Calculated properties

[LDA] RbLiTa2O6 (space group Cmmm), on the lattice of KLiTa2O6: computed VBM–CBM gap = 2.11 eV